Computed values

According to DFT-r2SCAN, a complex of Mg at a substitutional site and S at a substitutional site (Mg_C–S_C) in diamond (carbon) (global-minimum configuration found for each charge state) has an algebraically smallest eigenvalue of Pij, the elastic dipole tensor, in the 0 charge state (positive if the crystal expands) of 22.9 eV, a median of the three elastic dipole tensor eigenvalues for the defect with charge 0 (positive when the crystal tends to expand) of 58.0 eV and a largest eigenvalue of the defect force-dipole tensor at charge 0 (positive when the defect expands the lattice) of 58.0 eV.
At the ωB97M-V/SMD//B3LYP-D4 level, the attack of HF2⁻ on SiF3-CH2Si(OH)3 (a cluster representing SiC or SiCO) with Si–C cleavage in water (3 additional explicit water molecules, 1 M etchant, associative mechanism) (remark: this method missed its lab check) shows a ΔG‡ at 25 °C (maximum rise in G from the reactants or any prior minimum) of 104.4 kJ/mol, a log10(k_Eyring/s⁻¹) per bond at 25 °C with 1 mol/L etchant of -5.5 and a log k2 (Eyring, per bond, k2 in M⁻¹ s⁻¹, 25 °C, infinite dilution) of -3.5.
At the HSE06-D3(BJ)//r²SCAN+rVV10 level, the reaction O-ZnCl* + Sb(SiMe3)3 → O-Zn(Sb(SiMe3)2)* + SiMe3Cl (ligand swap with a co-reactant; following O-H* + ZnCl2 → O-ZnCl* + HCl; the grafted Zn is bonded to one O and one OH of the surface) on hydroxylated α-cristobalite SiO2(101) with 4.9 single silanols per nm² (1.63 nm² surface cell) (remark: not checked against measurements) shows an adsorption energy of the reactant before it reacts (negative values mean binding) of -1.72 eV, an energy of the separated products relative to the separated reactants of -0.62 eV, a reaction energy for the lowest-energy site found, between separated reactants and separated products of -0.76 eV, a product-complex energy relative to the separated reactants (products adsorbed, not yet desorbed) of -1.31 eV and a desorption energy E_des (gaseous product) of 0.69 eV.
According to HSE06 on r²SCAN geometries, an O atom (bonded to 2 In and 2 Ga; to 2 In and 1 Ga without the defect; 3.65 Å from the defect) at an O vacancy holding one H (charge -1; as H on metal; the missing O was bonded to 1 In, 2 Ga and 1 Zn; nearest metals In at 1.6 Å, Ga at 2.0 Å, Ga at 2.1 Å, Zn at 2.7 Å and Ga at 3.5 Å) in amorphous multicomponent oxide with In, Ga and Zn cations in a mole ratio of 2:3:1 (remark: such values missed their lab check; a learned potential made the glass; it may ionize in a larger cell; metals trap two of the electrons, and in HSE06 such forms are almost never as stable as charge +1) has a ¹⁷O QCC (C_Q) of -2.84 MHz.
According to PBEsol ΔSCF on r²SCAN+rVV10 geometries, a C atom (bonded to O, and to N of the surface) of intact adsorbed CO on TiN(111), with a full layer of NH in the places of the next N (coverage 1.08 per nm²) (remark: its lab check passed, but had no case like this; an idealized termination; a bond of the surface opens) has a C 1s binding energy (referenced to the Fermi level, calibrated to one measured line) of 287.78 eV.
At the rev-vdW-DF2 level, N2H4 on Ru(10-15) precovered with C(CH2)3 (trimethylenemethane) at 2.2 per nm² (1.35 nm² cell, tmm: trimethylenemethane) (remark: this method missed its lab check on clean surfaces; the layer rearranges into a lower form than its reference; the layer has a lower arrangement that the search missed; the search may have missed a lower arrangement of the layer) shows an adsorption energy (negative values indicate binding) of -1.81 eV.
At the ωB97M-V on a saddle from the learned potential OrbMol-v2 level, the gas-phase silylation reaction Ta((CH3)3CN)(N(CH3)2)3 + SiHCl3 → Ta((CH3)3CN)(N(CH3)2)2(SiCl3) + HN(CH3)2 (remark: not checked against measurements; DFT didn't confirm this saddle) shows an electronic energy of the transition state for step 2 of 2 on the singlet pathway relative to the separated reactants of 38.8 kJ/mol.
At the HSE06 on r²SCAN geometries level, an O atom (bonded to 3 Ga at 1.82 to 1.92 Å) in amorphous In-Ga oxide (In:Ga = 1:5) (defect-free, quenched sample 7) (remark: such values missed their lab check; a learned potential made the glass) shows a ¹⁷O QCC (C_Q) of 4.97 MHz.
At the HISS level, an Y dopant on a Ge site (Y_Ge) in tetragonal germanium(IV) oxide (net spin moment: 2 μB for charge +1, 1 μB for charge 0) (remark: from an extrapolated curve; such values missed their lab check) shows a reorganisation energy λ for q = +1, starting at the q = 0 equilibrium geometry of 1.46 eV and a Huang–Rhys factor S for relaxation in charge state +1 from the geometry of charge state 0 of 36.
According to ωB97M-V//r²SCAN+rVV10, the reaction InCl3(THF)2* + 3 H* (on O) → In vacancy holding 3 H + InCl3(THF)2(g) at a top In atom (originally bonded to 5 O) on adsorbate-free In2O3(111) (bixbyite) (1.78 nm² surface cell) (remark: not checked against measurements; a state may be metastable) has an etch product desorption energy of 3.04 eV.
According to optB88-vdW//rev-vdW-DF2, the reaction Mo(acac)* + H* → Mo* + Hacac* on Mo(111) (Hacac: acetylacetone (enol), acac: acetylacetonate) (remark: the same calculation in rev-vdW-DF2 missed its lab check; the saddle is only one stage's, and another may be higher; DFT didn't follow the whole path) has an energy barrier measured from the isolated adsorbed reactants of 2.20 eV.
According to r²SCAN+rVV10//rev-vdW-DF2, the reaction 2 Ni(iPr-amd)2(g) + 7/2 [AlCl3]2(g) + 13/2 H2(g) → Ni2Al3(s) + 4 Al(iPr-amd)Cl2(g) + 13 HCl(g) (iPr-amd: N,N'-diisopropylacetamidinate) (remark: this method missed its lab check, putting depositions too far uphill) has a ΔEel for the reaction of 5.12 eV, a free energy of reaction, ΔGr, at 200 °C and a partial pressure of 1 bar for each gas of 1.29 eV, a free energy of reaction, ΔGr, at 300 °C and a partial pressure of 1 bar for each gas of 0.51 eV and a free energy of reaction, ΔGr, at 400 °C and a partial pressure of 1 bar for each gas of -0.27 eV.
According to DFT-r2SCAN, a complex of a B dopant on a Ga site and a B dopant on a Ga site (B_Ga–B_Ga) in wurtzite gallium mononitride (charge +1, C1 symmetry, local vibrational mode: the highest of 13 found about its light atoms) (remark: further local modes may be missing) has a harmonic frequency shift Δω of the defect with a ¹⁰B–¹⁰B pair relative to ¹¹B–¹¹B of 31.6 cm⁻¹.
According to BEEF-vdW on rev-vdW-DF2 geometries, an ordered monolayer of the phosphonic acid C6H7O3P (R-PO(OH)2 → RPO3H* + H*, R = phenyl, H* on a surface anion) on bare SnO2(110) in the rutile structure (areal density 4.66 nm⁻², 2-molecule supercell) (remark: this kind of calculation missed its lab check; sensitive to the slab's thickness; such changes were mostly too negative; not every molecule is bonded to the surface; protons moved, so the layer isn't quite the equation's product) has a ΔΦ (vacuum level shift, no band bending) of -2.35 eV.
According to r²SCAN+rVV10, Nb on Ge's site in cristobalite-like GeSe2 (I-42d) has a net atomic charge of Nb from Bader analysis, defect charge state +1 of 1.71 e, a net atomic charge of Nb from Bader analysis, defect charge state 0 of 1.59 e and a net atomic charge of Nb from Bader analysis, defect charge state -2 of 1.59 e.
According to PBEsol on HSE06 geometries, Li on Al's site next to Zn on Al's site in wurtzite AlN (P63mc) (charge 0, spin 3/2, about Cs symmetry, nucleus: Al with 4 N at 1.87 to 1.89 Å, 1.89 Å from the atom with the most spin, mean of 2 alike, the higher in isotropic coupling's size of 2 such) (remark: the isotropic part lacks core polarization) has a ²⁷Al isotropic hyperfine coupling constant of -6.98 MHz and a ²⁷Al anisotropic hyperfine constant b (A∥ = a + 2b) of 0.31 MHz.
According to r²SCAN with a full core hole, an O atom (of a hydroxyl; neighbours Ga at 1.88 Å (which has 4 O), Ga at 1.90 Å (4 O); H at 1.003 Å; 1.0 Å from the defect) at interstitial H (charge +1; as a hydroxyl; nearest metals Ga at 2.4 Å, Ga at 2.5 Å, Zn at 2.8 Å, Zn at 2.8 Å and Ga at 3.0 Å) in amorphous Ga-Zn mixed oxide with a molar Ga-to-Zn ratio of 1:1 (remark: such values missed their lab check; a learned potential made the glass) has an O K-edge XAS onset shift vs. the same atom in the defect-free structure of 2.58 eV and an O K-edge XAS centroid shift vs. the same atom in the defect-free structure of 1.14 eV.
According to harmonic transition-state theory on rev-vdW-DF2, the reaction Ir(hfac)(CO)2* → Ir(hfac)(CO)* + CO* on Ir(111) precovered with 4.3 C2H5 per nm² (1.61 nm² cell, hfac: hexafluoroacetylacetonate) (remark: this method missed its lab check on clean surfaces' barriers; may be too fast, as any rise to the separated fragments isn't counted) has a log₁₀ of the forward rate constant kf (s⁻¹) at 200 °C of 9.9, a log₁₀ of the forward rate constant kf (s⁻¹) at 300 °C of 10.5 and a log₁₀ of the forward rate constant kf (s⁻¹) at 400 °C of 10.8.
At the PBEsol on r²SCAN geometries level, Sb diffusion via vacancies in IrAl (Pm-3m) (substitutional on the Al site, paired with V_Al) (remark: the same calculation in r2SCAN missed its lab check; may not be converged with the cell's size; an upper bound) shows an Ea for diffusion at constant cv of 1.45 eV.
According to rev-vdW-DF2, the band of the C-C stretch of CH3 bonded to C (mixed with the rock of CH3 bonded to C; the 3rd highest in wavenumber of 3 such; 4 modes per cell) at the reacting site after the step Si-H* + Hf(NEt2)4 → Si-Hf(NEt2)3* + HNEt2 on H-passivated Si(100)-2×1 surface made up of H–Si–Si–H dimers (cell area 1.2 nm²) (remark: not checked against measurements; the product may have lower forms) has an infrared intensity per cell for polarization perpendicular to the surface of 1.9 km/mol.
At the DFT-r2SCAN level, cleavage along a (111) plane doped with Ta at Rh sites in elemental rhodium (Fm-3m) (Ta at the cleaved surface after relaxation, Ta areal density 4.0 nm⁻², i.e. 1 per 4 in-plane primitive cells, uncharged cell, interlayer spacing 2.19 Å at the cut) (remark: r2SCAN probably overstates the clean faces' magnetism) shows a work function Φ (of the face with Ta) of 5.06 eV.
According to HSE06 ΔSCF on r²SCAN+rVV10 geometries, a C atom (in a molecule with no bond to the surface; bonded to 2 H and 2 C; one of 2 alike) of intact adsorbed BuPO3H2 on hydroxylated α-Al2O3(0001), with 15.3 bridging OH per nm² (coverage 0.73 per nm²) (remark: not checked against measurements) has a core-level C 1s binding-energy shift (relative to C bonded to 2 H and 2 C in gaseous BuPO3H2, a mean over 2 such atoms) of -0.96 eV.
According to PBE0-D3(BJ)//ωB97X-D3(BJ), the gas-phase dissociation Pt(C2Me2)(CO)2 → Pt(CO)2 + MeC≡CMe (C2Me2: 2-butyne) (remark: not checked against measurements) has a bond dissociation energy (BDE) at 0 K of 1.39 eV.
According to DFT-HSE06, a complex of a La dopant on a Zr site and a La dopant on a Zr site (La_Zr–La_Zr) in zirconium(IV) silicate (I4_1/amd) (spin-1/2 center with charge -1, near-Cs symmetry) has a N↑ − N↓ summed over all La atoms of 0.02 electrons, a N↑ − N↓ summed over all O atoms of 1.02 electrons, a N↑ − N↓ summed over all Si atoms of -0.02 electrons and a N↑ − N↓ summed over all Zr atoms of -0.01 electrons.
At the DFT-r2SCAN level, a complex of an In dopant on a Cd site and H at an interstitial site (In_Cd–H_i) in zinc-blende cadmium(II) telluride (F-43m) (q = 0, C3v) shows a defect bond length d_H-In from a single-k-point calculation in the 64-site supercell of 1.775 Å and a total spin moment m_spin of 0 μ_B.
According to LAK on r²SCAN geometries, a Ga atom (bonded to 4 O; 2.53 Å from the defect) at interstitial H (charge -1; as a hydroxyl; nearest metals Ga at 2.5 Å, Zn at 2.5 Å, Ga at 2.5 Å, Ga at 2.7 Å and Ga at 2.8 Å) in amorphous Ga-Zn mixed oxide with a molar Ga-to-Zn ratio of 2:1 (remark: such values missed their lab check; a learned potential made the glass; metals trap two of the electrons) has a nuclear quadrupole coupling constant C_Q of ⁷¹Ga of 26.8 MHz.
At the B3LYP-D4/C-PCM level, the intermediate in the aqueous cleavage of the Si-N bond of SiF3-N(SiH3)2 (a cluster model of silicon nitride) by F⁻ (no further explicit waters, etchant at 1 mol/L, associative path; at this point: adduct) shows a Si(central)–N(leaving) bond length of 1.740 Å.
At the CCSD(T)//ωB97X-D3(BJ) level, the reaction of SiH3F with H2 to form SiH4 and HF in the gas phase (remark: the same calculation in ωB97M-V missed its lab check on activation energies) shows a singlet TS enthalpy relative to isolated reactants (T = 298 K) of 253.5 kJ/mol.
At the DFT-HSE06 level, a complex of a Be dopant on a Si site and a N dopant on a C site (Be_Si–N_C) in 4H-carborundum (4H polytype, charge 0, spin 1/2, on the hexagonal site of C and the hexagonal site of Si, about Cs symmetry, nucleus: Si with 4 C at 1.86 to 1.89 Å, 1.86 Å from the atom with the most spin) (remark: the isotropic part lacks core polarization) shows a smallest-magnitude principal value of the ²⁹Si hyperfine tensor of 23.5 MHz, a ²⁹Si principal hyperfine coupling constant (intermediate in magnitude) of 24.1 MHz and a silicon-29 hyperfine interaction along the principal axis of strongest coupling of 24.9 MHz.
According to DFT-r2SCAN, an O atom (bonded to 1 In and 3 Zn; 3.97 Å from the defect) at an O vacancy holding two H (charge +2; as one H on metal and a hydroxyl; the missing O was bonded to 2 In and 2 Zn; nearest metals Zn at 1.8 Å, In at 2.4 Å, In at 2.4 Å, Zn at 2.8 Å and Zn at 3.6 Å) in amorphous In-Zn oxide (In:Zn = 1:5) (remark: such values missed their lab check; a learned potential made the glass) has a ¹⁷O QCC (C_Q) of 1.88 MHz and a η (EFG) of 0.82.
At the HSE06-D3(BJ)//r²SCAN+rVV10 with a CCSD(T) cluster correction level, the reaction N-SiH2(SiH3)* + NH3 → N-SiH2(NH2)* + SiH4 (co-reactant's ligand exchange; following N-H* + Si3H8 → N-SiH2(SiH3)* + SiH4; the grafted Si is bonded to one NH of the surface) on NH2/NH-terminated β-Si3N4(0001) (6.0 and 6.0 nm⁻², respectively) (1.50 nm² supercell) (remark: r2SCAN+rVV10 missed its lab check on barriers) shows an energy barrier relative to the adsorbed reactants of 1.31 eV, a ΔE‡ relative to separated reactants of 0.98 eV, a reverse energy barrier from the product state before desorption of 1.80 eV and an overall ΔE‡ including the desorption step (greatest rise from any state to any that follows it) of 1.31 eV.
According to RPBE ΔSCF on r²SCAN+rVV10 geometries, a surface W atom (bonded to H and 10 W, and to Si of the adsorbate; level with the adsorbate-free surface's top heavy atom; one of 4 alike) beside intact adsorbed Si2H6 on bare W(110) (coverage 0.88 per nm²) (remark: its lab check passed, but had no case like this; partly dissociated, with a bond stretched by over 18%; at best metastable, as a reacted form is lower) has a W 4f7/2 binding energy (referenced to the Fermi level, calibrated to one measured line) of 31.08 eV and a W 4f7/2 relative binding energy (substrate line set to zero) of -0.31 eV.